Computed values

Within LAK on r2SCAN geometries, an O atom (bonded to 3 Ga; 3.75 Å from the defect) at an O vacancy (charge +2; the missing O was bonded to 4 Ga; nearest metals Ga at 2.0 Å, Ga at 2.1 Å, Ga at 2.3 Å, Ga at 2.4 Å and Ga at 3.6 Å) in amorphous gallium zinc oxide with an atomic Ga:Zn ratio of 5:1 (remark: such values missed their lab check; a learned potential made the glass) is found to have a ¹⁷O C_Q of 4.97 MHz.
Within DFT (r2SCAN), an O atom (bonded to 3 In and 1 Ga; 3.74 Å from the defect) at an O vacancy holding two H (charge 0; as two H on metals; the missing O was bonded to 2 Ga and 1 Zn; nearest metals Zn at 1.7 Å, Ga at 1.9 Å, Ga at 2.1 Å, Ga at 3.1 Å and Zn at 3.3 Å) in amorphous 1:2:1 indium-gallium-zinc oxide (remark: such values missed their lab check; a learned potential made the glass) is found to have a ¹⁷O C_Q of 1.64 MHz and an electric field gradient asymmetry parameter of 0.69.
An O atom (bonded to 4 In; 3.84 Å from the defect) at interstitial H (charge -1; as H on metal; nearest metals In at 1.8 Å, In at 2.0 Å, In at 2.9 Å, In at 3.1 Å and In at 3.1 Å) in glassy In2O3 was studied in LAK on r2SCAN geometries (remark: such values missed their lab check; a learned potential made the glass; usually not the lowest form at this charge; includes a lasting rearrangement of the glass), where its ¹⁷O C_Q equals 1.14 MHz.
Within DFT (r2SCAN), an O atom (bonded to 2 In and 1 Ga at 1.89 to 2.16 Å) in amorphous indium gallium oxide with an atomic In:Ga ratio of 1:1 (melt-quench model no. 5, without defects) (remark: such values missed their lab check; a learned potential made the glass) is found to have a ¹⁷O C_Q of 5.81 MHz and an electric field gradient asymmetry parameter of 0.25.